Computed values

Calculations on amorphous Si53Al47 oxynitride with 29% N with r²SCAN with HSE06's shift (remark: a learned potential made the glass) yield a theoretical Tauc-plot optical bandgap of 5.332 eV and a n(633 nm) of 1.729. With r²SCAN with HSE06's shift, we obtain for Ti$_{0.3}$Al$_{0.29}$Hf$_{0.25}$Sr$_{0.16}$O$_x$ glass (remark: a learned potential made the glass) a theoretical Tauc-plot optical bandgap of 4.514 eV and a n(633 nm) of 1.958. With r²SCAN with HSE06's shift, we obtain for amorphous Si17Te56Se27 (remark: a learned potential made the glass; this method failed a lab check: Tauc gap, between like materials) a theoretical Tauc-plot optical bandgap of 0.885 eV. With r²SCAN with HSE06's shift, we obtain for aluminum zirconium silicon oxynitride glass (Al$_{0.55}$Zr$_{0.29}$Si$_{0.16}$O$_{1.212}$N$_{0.342}$) (remark: a learned potential made the glass) a theoretical Tauc-plot optical bandgap of 4.346 eV and a n(633 nm) of 1.953. With r²SCAN with HSE06's shift, we obtain for Sn$_{0.62}$Ga$_{0.2}$Hf$_{0.1}$Si$_{0.08}$O$_x$ glass (remark: a learned potential made the glass) a theoretical Tauc-plot optical bandgap of 2.814 eV and a n(633 nm) of 1.993. Calculations on Si$_{0.58}$Sr$_{0.17}$B$_{0.15}$Al$_{0.1}$O$_x$ glass with r²SCAN with HSE06's shift (remark: a learned potential made the glass) yield a theoretical Tauc-plot optical bandgap of 6.824 eV and a n(633 nm) of 1.533. With r²SCAN with HSE06's shift, we obtain for amorphous Hf71Al22Ti7 oxide (remark: a learned potential made the glass) a theoretical Tauc-plot optical bandgap of 4.571 eV and a n(633 nm) of 2.035. Calculations on S$_{0.61}$Ge$_{0.39}$ glass with r²SCAN with HSE06's shift (remark: a learned potential made the glass; this method failed a lab check: Tauc gap, between like materials) yield a theoretical Tauc-plot optical bandgap of 2.106 eV.